First-principles data

PET-MAD-S 1.6+D3(BJ) (machine-learned potential) run on Ca3PI3 (space group Pmm2) finished: lowest zone-center optical phonon frequency (negative if imaginary) = -26.80 1/cm
SevenNet-l3i5 (machine-learned potential) run on Hf2TaZr3N6 (space group R32) finished: lowest zone-center optical phonon frequency (negative if imaginary) = 118.2 1/cm